DFT results

PBEsol on HSE06 geometries gives Si on Al's site next to a vacancy of Al in wurtzite AlN (space group P63mc) (charge -1, spin 1/2, about C1 symmetry, nucleus: Al with 4 N at 1.89 to 1.90 Å, 4.62 Å from the atom with the most spin) (remark: the isotropic part lacks core polarization) an a_iso(²⁷Al) of 6.16 MHz and a ²⁷Al anisotropic hyperfine constant b (A∥ = a + 2b) of 1.12 MHz.
HSE06 hybrid DFT predicts that a Mg_In-Va_P pair in InP (in its lowest form at each charge) has a ΔE^f (q = 0, hydrostatic, ΔV/V0 = -1.5%) of -91 meV, a ΔE^f (q = 0, hydrostatic, ΔV/V0 = +1.5%) of 68 meV, a strain-induced change in formation energy of the defect in charge state 0, most favourable orientation, (001) biaxial strain of -2% of -219 meV, a strain-induced change in formation energy of the defect in charge state 0, most favourable orientation, (001) biaxial strain of +2% of 20 meV, a ΔE_form (-1% strain, uniaxial stress ∥ [110], q = 0, most stable orientation) of -85 meV and a ΔE_form (+1% strain, uniaxial stress ∥ [110], q = 0, most stable orientation) of 1 meV.
ωB97X-D3(BJ) predicts that gaseous SeH(hmds)⁺ (doublet, cation of: (bis(trimethylsilyl)amido)hydridoselenium) has an E_ZPE of 6.523 eV.
HSE06 ΔSCF on r²SCAN+rVV10 geometries predicts that a C atom (bonded to 3 H and N; C-N 1.49 Å; one of 2 alike) of intact adsorbed ZrCp(NMe2)3 on bare (0001) β-Si3N4 (coverage 0.67 per nm²) (remark: not checked against measurements; the surface is metastable, as it has a lower form; partly dissociated, with a bond stretched by over 18%) has a C 1s binding energy shift with respect to C bound to 3 H and one N in gas-phase CpZr(NMe2)3 of 0.40 eV.
HISS predicts that interstitial H near the interface of SiO2 on relaxed Si0.25Ge0.75(001) (0.6 Å into the Si0.25Ge0.75 from interface 2, bonded to 2 Si at charge +1, bonded to 1 Si at charge -1) (remark: one site in one model; shallow levels aren't counted; its rebonding leaves an atom further out short of a bond) has a stable charge state at the VBM of Si0.25Ge0.75 of 1 e and a stable defect charge state at EF = EC of Si0.25Ge0.75 of -1 e.
PBEsol (partly with r²SCAN force constants) + T-matrix and Boltzmann transport predicts that a Cr_Ga center in monoclinic Ga2O3 (octahedral Ga site, charge +1, 2 unpaired electrons, no free-carrier scattering, 1e20 defects/cm³) (remark: the same calculation in r2SCAN missed its lab check on dopants that give free carriers; the defect's scattering is probably a little low; leaves out scattering by the defect's spin or reorientation; the change in the bonds probably reaches beyond the atoms calculated; sensitive to a small gap between the defect's levels) has an average phonon-defect scattering rate at 1.5 THz of 2.4 ns⁻¹, an average phonon-defect scattering rate at 2 THz of 11 ns⁻¹, an average phonon-defect scattering rate at 3 THz of 45 ns⁻¹, an average phonon-defect scattering rate at 4 THz of 41 ns⁻¹ and an average phonon-defect scattering rate at 6 THz of 57 ns⁻¹.
DFT-LDA gives polar orthorhombic (Pca21) ZrO2 with La on 6.25% of the cation sites and compensating vacancies on 1.56% of the O sites ((001) film at -3% biaxial strain, one quasi-random Zr30La2O63 cell, lowest unconstrained path found for polarization reversal in 32 formula units) (remark: not checked against measurements; the path passes a structure below both polar states) a ferroelectric switching energy barrier of 25.3 meV per formula unit.
HSE06 on r²SCAN geometries predicts that an H atom (neighbours Ga at 1.67 Å (which has 4 O), Zn at 1.69 Å (3 O); nearest O at 2.32 and 2.42 Å) at interstitial H (charge -1; as H on metal; nearest metals Ga at 1.7 Å, Zn at 1.7 Å, Ga at 2.4 Å, In at 2.9 Å and In at 2.9 Å) in amorphous multicomponent oxide with In, Ga and Zn cations in a mole ratio of 3:2:1 (remark: such values missed their lab check, which had only other elements; a learned potential made the glass; usually not the lowest form at this charge) has a NQCC C_Q for ²H of 0.057 MHz and a quadrupole asymmetry parameter η of 0.76.
rev-vdW-DF2 predicts that the reaction 2 RuAl(s) + Al(CH3CH(CH2)CH3)3(g) → Ru2Al3(s) + 21/4 C(s) + 27/4 CH4(g) (remark: this method missed its lab check, putting depositions too far uphill) has a ΔE_rxn (electronic) of -3.47 eV, a ΔG_rxn (200 °C, each gas at 1 bar) of -7.30 eV, a ΔG_rxn (300 °C, each gas at 1 bar) of -8.00 eV and a ΔG_rxn (400 °C, each gas at 1 bar) of -8.69 eV.
harmonic transition-state theory on rev-vdW-DF2 predicts that the reaction CHOH* → HCO* + H* on Ir(100) (remark: this method missed its lab check on barriers) has a log10 of the forward rate constant in s⁻¹ at 200 °C of 9.9, a log10 of the forward rate constant in s⁻¹ at 300 °C of 10.5, a log10 of the forward rate constant in s⁻¹ at 400 °C of 11.0 and a 300 °C reverse rate constant per site at unit coverages, log10(k/s⁻¹) of 5.1.
DD-RSH-CAM predicts that a N_Se center in orthorhombic Sb2Se3 (on the 4c site with 3 Sb neighbours at a mean 2.87 Å) (remark: this method missed its lab check) has an E(+/-) - E_VBM of 0.37 eV and an E_CBM - E(+/-) of 1.00 eV.
RPBE on rescaled rev-vdW-DF2 geometries gives Ir-substituted Ru(10-11) (one host atom replaced in the top layer) (remark: the same calculation in rev-vdW-DF2 missed its lab check on pure metals) an Ir_Ru defect formation energy with chemical potentials from solid Ir and solid Ru of -0.40 eV and a segregation energy ΔE_seg referenced to a like site 4.4 Å beneath the surface (negative values favour this site) of -0.17 eV.